Computed values

Compound  Symmetry  Case  Theory  Remark  Result
amorphous oxide with a metal composition of In:Ga:Zn = 5:1:6  -  Zn atom (bonded to 4 O; 2.80 Å from the defect) at an O vacancy holding two H (charge 0; as two H on metals; the missing O was bonded to 1 In and 2 Zn; nearest metals Zn at 1.9 Å, In at 2.1 Å, Zn at 2.1 Å, Zn at 2.8 Å and Zn at 3.0 Å)  LAK on r2SCAN geometries  such values missed their lab check; a learned potential made the glass; includes a lasting rearrangement of the glass  quadrupole coupling C_Q of ⁶⁷Zn 27.0 MHz
hexagonal boron nitride  -  magnesium–magnesium defect pair (Mg_{B}–Mg_{B}), at the measured lattice, charge -1, spin 1/2, about C1 symmetry, nucleus: Mg with 4 N at 1.92 to 2.27 Å, part of the defect, 1.92 Å from the atom with the most spin  DD-PBE0 on HSE06 geometries  this charge is never the stable one; the sign means little, as η is near 1  quadrupole coupling eQVzz/h of ²⁵Mg 11.1 MHz
bare Ta(110) slab  -  surface Ta atom (bonded to 10 Ta, and to C and O of the adsorbate; 0.1 Å above the adsorbate-free surface's top heavy atom) beside intact adsorbed HCOOH, adsorbate coverage of 0.81 per nm²  r2SCAN ΔSCF on r2SCAN+rVV10 geometries  -  core-level Ta 4f7/2 binding energy (from the Fermi level, calibrated to one measured line) 22.17 eV; core-level Ta 4f7/2 binding-energy shift (relative to the substrate's own line) 0.60 eV; initial-state part of the Ta 4f7/2 shift (relative to the substrate's own line) 0.67 eV; final-state (screening) part of the Ta 4f7/2 shift (relative to the substrate's own line) -0.07 eV
the reaction Ru(acac)3(g) + 7 AlH3(N(CH3)3)(g) → RuAl6(s) + AlH2(acac)(g) + 7 N(CH3)3(g) + 2 CH3CHCH2(g) + 4 CO(g) + 21/2 H2(g)  -  acac: acetylacetonate  rev-vdW-DF2  this method missed its lab check, putting depositions too far uphill  electronic reaction energy 1.76 eV; reaction free energy with each gas at 1 bar (200 °C) -9.99 eV; reaction free energy with each gas at 1 bar (300 °C) -12.20 eV; reaction free energy with each gas at 1 bar (400 °C) -14.43 eV
alpha-alumina  -  arsenic at the oxygen position, total magnetization (μB): 1 for q = 0, 0 for q = -1  r²SCAN  this method missed its lab check  transition level above valence band (0/-1) 3.91 eV; transition level below conduction band (0/-1) 3.24 eV
HBr adsorbed on hydroxylated monoclinic ZrO2(-111), with 2.3 terminal OH, 2.3 bridging OH and 2.3 H2O per nm²  -  coverage 0.75 per nm², intact  r2SCAN+rVV10  not checked against measurements; at best metastable, as a reacted form is lower in r2SCAN+rVV10  adsorption energy (negative if bound) -0.43 eV
amorphous Ga-Zn oxide (Ga:Zn = 2:1)  -  O atom (bonded to 3 Ga; 2.88 Å from the defect) at an O vacancy holding one H (charge +1; as H on metal; the missing O was bonded to 2 Ga and 1 Zn; nearest metals Ga at 2.1 Å, Zn at 2.4 Å, Ga at 2.5 Å, Ga at 2.6 Å and Zn at 3.2 Å)  HSE06 on r2SCAN geometries  such values missed their lab check; a learned potential made the glass  quadrupole coupling C_Q of ¹⁷O 4.69 MHz
magnesium oxide (MgO)  Fm-3m, #225  (111) facet, asymmetric 17.0 Å slab cleaved across an interlayer gap of 1.21 Å to expose oxygen and magnesium faces, positions optimized in the 1×1 cell, magnesium face, Mg atom nearest the vacuum  r²SCAN  may depend on the slab's thickness  outward displacement from the bulk site 0.01 Å; lateral displacement from the bulk site 0.00 Å; Bader charge 1.08 e; shortest Mg-O distance 2.101 Å; atomic magnetic moment 0.00 μB
gas-phase elimination of Hacac (enol acetylacetone) from Ir(acac)(CO)2 + HBr, forming IrBr(CO)2  -  Hacac: acetylacetone (enol), acac: acetylacetonate  transition-state theory with Eckart tunneling on PW6B95-D3(BJ)//ωB97X-D3(BJ)  the same calculation in ωB97M-V missed its lab check on rates  log10 of the rate constant in cm³ molecule⁻¹ s⁻¹ (100 °C, high-pressure limit) -22.7; log10 of the rate constant in cm³ molecule⁻¹ s⁻¹ (200 °C, high-pressure limit) -20.8; log10 of the rate constant in cm³ molecule⁻¹ s⁻¹ (300 °C, high-pressure limit) -19.5; log10 of the rate constant in cm³ molecule⁻¹ s⁻¹ (400 °C, high-pressure limit) -18.6
the reaction AlH3(N(CH3)3)* → AlH2(N(CH3)3)* + H* on Al-terminated RuAl(100) precovered with 1.9 dmbd per nm²  -  1.61 nm² cell, dmbd: 2,3-dimethylbutadiene  harmonic transition-state theory on optB88-vdW//rev-vdW-DF2  the same calculation in rev-vdW-DF2 missed its lab check on clean surfaces' barriers; may be too fast, as any rise to the separated fragments isn't counted  log10 of the forward rate constant in s⁻¹ (200 °C) 1.9; log10 of the forward rate constant in s⁻¹ (300 °C) 4.0; log10 of the forward rate constant in s⁻¹ (400 °C) 5.4; log10 of the reaction probability per collision from the gas (300 °C, if the layer doesn't block it) 0.0
bare Pt(111)  -  reaction ZnEt* → Zn* + Et* (further dissociation; following ZnEt2 → ZnEt* + Et*; the grafted Zn is bonded to three Pt of the surface), 1.07 nm² cell  r2SCAN+rVV10  its electronic state is in doubt  zero-point correction to the activation barrier -0.04 eV; zero-point correction to the reaction energy 0.01 eV
vapor-phase ligand metathesis of TiF4 with TiCl4 giving TiClF3 and TiCl3F  -  -  ωB97X-D3(BJ)  -  Ti-F distance (reacting bond in the first reactant) 1.74 Å; Ti-F Mayer bond order (reacting bond in the first reactant) 0.98; Hirshfeld charge on the Ti in the first reactant 0.84 e; Ti-Cl distance (reacting bond in the second reactant) 2.16 Å; Ti-Cl Mayer bond order (reacting bond in the second reactant) 1.20; Hirshfeld charge on the Ti in the second reactant 0.42 e
hafnium nitride (HfN)  Fm-3m, #225  vacancy-mediated migration of palladium, substitutional on the Hf site, paired with V_Hf  RPBE on r2SCAN geometries  not checked against measurements  solute-vacancy binding energy (positive if they attract) 0.11 eV
Bi/Al(111) (single adatom, B step, triangular microfacet)  -  -  transition-state theory on r2SCAN+rVV10  this method missed its lab check on barriers  rate per path of hopping along the step's foot (25 °C) 1300 s⁻¹; rate per path of hopping along the step's foot (100 °C) 78000 s⁻¹; rate per path of hopping along the step's foot (250 °C) 8.4e+06 s⁻¹; rate per path of hopping along the step's foot (400 °C) 1.1e+08 s⁻¹
reaction Ti(N(CH3)2)3Cp(g) + Si2H6(g) → TiSi2(s) + CpH(g) + 3 CH3NCH2(g) + 4 H2(g)  -  -  rev-vdW-DF2  this method missed its lab check, putting depositions too far uphill  electronic reaction energy 3.77 eV; reaction free energy with each gas at 1 bar (200 °C) -0.64 eV; reaction free energy with each gas at 1 bar (300 °C) -1.43 eV; reaction free energy with each gas at 1 bar (400 °C) -2.22 eV
a C dangling bond (backed by three Si, a C adatom over a second-layer C) near the interface of SiO2 on the polar faces of 4H-SiC  -  0.5 Å into the amorphous SiO2 from interface 1, the Si face, (0001), of 4H-SiC against SiO2, total charge +1, reaction: among the atoms of C-H + H on an anion, a step that breaks C-H and C-H and forms C-C, Si-C and H-H  r2SCAN + transition-state theory with a kT/h prefactor  one path at one site in one model; a more direct path may be much lower; more than one step, with one saddle converged; the same calculation in HSE06 missed its lab check  log10 of the zero-point-corrected forward rate per second (at 125 °C) -21.8; log10 of the zero-point-corrected forward rate per second (at 400 °C) -7.4; log10 of the zero-point-corrected reverse rate per second (at 125 °C) 0.8; log10 of the zero-point-corrected reverse rate per second (at 400 °C) 6.0
HZO (HfZrO4)  Pc, #7  aluminum–silicon defect pair (Al_{Hf}–Si_{Hf}), polar orthorhombic phase, Hf and Zr in alternate (001) planes, charge -1, C1 symmetry, local vibrational mode: the 2nd highest of 3, mainly a stretch of O-Si  r²SCAN  its lab check passed, but had no case like this  harmonic wavenumber 888 cm-1; harmonic wavenumber (³⁰Si in place of ²⁸Si at the defect's Si) 883 cm-1; harmonic wavenumber (¹⁸O in place of ¹⁶O at an O 1.65 Å from the defect's Si) 860 cm-1
reaction Co(tmeda)Cl2* → Co(tmeda)Cl* + Cl* on Si-terminated CoSi2(111) precovered with 8.1 H per nm²  -  1.49 nm² cell, tmeda: tetramethylethylenediamine  harmonic transition-state theory on RPBE//rev-vdW-DF2  an adsorbed state may be short-lived; it may split as it lands; the layer has a lower arrangement that the search missed; the barrier may be far too high, as the path may not begin at the reactant's lowest pose; the barrier may be far too high, as the top wasn't joined to the reactant; no saddle, as the path falls straight to the products; may be too fast, as any rise to the separated fragments isn't counted  log10 of the forward rate constant in s⁻¹ (200 °C) 8.4; log10 of the forward rate constant in s⁻¹ (300 °C) 9.0; log10 of the forward rate constant in s⁻¹ (400 °C) 9.4
prereaction complex for the ligand exchange IrHF5(g) + SiH4(g) → IrH2F4(g) + SiH3F(g)  -  spin multiplicity 4  ωB97X-D3(BJ)  -  entropy at 298 K and 1 bar relative to the separated reactants -84.5 J/(mol K); total Hirshfeld charge on the first reactant's atoms 0.03 e; net spin population on the first reactant's atoms 3.00
OH-terminated 4H-SiC(0001) (one OH per surface Si)  -  reaction O-H* + WF6 → O-WF5* + HF (first ligand exchange), surface supercell of 0.98 nm²  HSE06-D3(BJ)//r2SCAN+rVV10 with a ωB97M-V cluster correction  not checked against measurements; on the hexagonally stacked one of this polytype's two terraces  reaction energy (from the separated reactants to the separated products) 0.01 eV; reaction energy (from the separated reactants to the adsorbed products, before desorption) -0.20 eV; desorption energy of the gaseous product 0.21 eV
the reaction PF* → F* + P* on Mo/Si-terminated tetragonal MoSi2(110)  -  -  harmonic transition-state theory on r2SCAN+rVV10//rev-vdW-DF2  the same calculation in rev-vdW-DF2 missed its lab check on barriers; the saddle is mainly another motion than the bond's breaking  log10 of the forward rate constant in s⁻¹ (200 °C) 9.8; log10 of the forward rate constant in s⁻¹ (300 °C) 10.3; log10 of the forward rate constant in s⁻¹ (400 °C) 10.6; log10 of the backward rate constant in s⁻¹ (300 °C, per site at unit coverages) -1.9
Ag  Fm-3m  Co on Ag's site  RPBE on r2SCAN geometries  not checked against measurements  solution energy (against bulk Co) 1.34 eV
a-In-Sn-O (In:Sn = 9:1) containing an H_i defect  -  S2 (153-atom structural model)  r²SCAN  a learned potential made the glass; not checked against measurements; the RPA puts such levels lower in energy  transition level below conduction band (+1/-1, between each charge's most stable site, counting only the hydride at -1) -1.51 eV
bare tetragonal SrTiO3(001), SrO-ended  -  ordered monolayer of the thiol C18H38S (R-SH → RS* + H*, R = octadecyl, H* on a surface anion), 4.95 molecules/nm², 3 per cell  optB88-vdW on rev-vdW-DF2 geometries  this kind of calculation missed its lab check; such changes were mostly too negative; protons moved, so the layer isn't quite the equation's product  change in work function on coating (the step in the vacuum level, with no band bending) 1.93 eV